At the DFT (r2SCAN) level, substitutional iridium on the zirconium site (IrZr) in monoclinic zirconium dioxide (P21/c) (N↑ − N↓ equivalent to 0 μB at q = -1 and 1 μB at q = -2) (remark: one charge is never the lowest (negative U); this method missed its lab check) shows a (1-/2-) defect level above the top of the valence band of 3.69 eV and a (1-/2-) defect level below the bottom of the conduction band of 0.47 eV.
According to DFT (r2SCAN), a tungsten substitutional (WC) in diamond (carbon) (N↑ − N↓ equivalent to 0 μB at q = -2 and 1 μB at q = -3) (remark: an unsure charge correction; one charge would lose its carrier to a band; this method missed its lab check) has a (2-/3-) defect level above the top of the valence band of 4.68 eV and a (2-/3-) defect level below the bottom of the conduction band of -0.32 eV.
According to DFT (r2SCAN), Bi on Zn's site in wurtzite ZnO (P63mc) (net spin 0 μB at charge +3 and 1 μB at charge +2) (remark: one charge would lose its carrier to a band; this method missed its lab check) has a (3+/2+) defect level above the top of the valence band of -0.78 eV and a (3+/2+) defect level below the bottom of the conduction band of 2.04 eV.
According to HISS, a carbon interstitial (C_i) in c-silicon (N↑ − N↓ equivalent to 0 μB at q = 0 and 1 μB at q = -1) (remark: this method missed its lab check) has a (0/1-) defect level above the top of the valence band of 1.26 eV and a (0/1-) defect level below the bottom of the conduction band of 0.16 eV. Experimentally, Si (Fd-3m) has a defect level above the valence band of 1 eV (for C, acceptor (0/-), interstitial) and a defect level below the conduction band of 0.1 eV (for C, acceptor, interstitial carbon (split-interstitial)).
According to DD-r2SCAN, an oxygen-site vacancy (VO) in rutile germania (P42/mnm) (N↑ − N↓ equivalent to 0 μB at q = +2 and 1 μB at q = +1) (remark: one charge is never the lowest (negative U)) has a (2+/1+) defect level above the top of the valence band of 3.41 eV and a (2+/1+) defect level below the bottom of the conduction band of 1.59 eV.
At the hybrid DFT (HSE06) level, vanadium (V, which isn't a vacancy) on Y's site in rhombohedral YOF (R-3m) (remark: less sure for a partly filled d or f shell; the carriers may be the host's own; a charge may not be stable; the host's gap may be too narrow; this method missed its lab check) shows a (1-/2-) defect level above the top of the valence band of 6.02 eV and a (1-/2-) defect level below the bottom of the conduction band of 0.62 eV.
According to DFT (r2SCAN), Tc on Ti's site in rutile TiO2 (P42/mnm) (net spin 0 μB at charge +3 and 1 μB at charge +2) (remark: depends on the cell's size; this method missed its lab check) has a (3+/2+) defect level above the top of the valence band of 0.66 eV and a (3+/2+) defect level below the bottom of the conduction band of 1.56 eV.
According to hybrid DFT (HSE06), substitutional lead on the niobium site (PbNb) in B-niobium(V) oxide (C2/c) (remark: spin-orbit coupling matters here, and is left out; the host's gap is unsure; not checked against measurements) has a (1+/1-) defect level above the top of the valence band of 1.21 eV, a (1+/1-) defect level below the bottom of the conduction band of 2.87 eV, a (1-/3-) defect level above the top of the valence band of 3.22 eV and a (1-/3-) defect level below the bottom of the conduction band of 0.86 eV.